DFT results

r2SCAN gives the (110) surface of MgHg2 in I4/mmm a surface energy σ of 0.34 J m⁻².

r2SCAN gives the (012) surface of Ca12Al8Sb15As in Pm a surface energy σ of 0.58 J m⁻².

r2SCAN gives the (01-1) surface of Ga3OCl5 in P-1 a surface energy σ of 0.07 J m⁻².

r2SCAN gives a (11-20) slab of TlScO3 in R3c a surface energy σ of 1.12 J m⁻².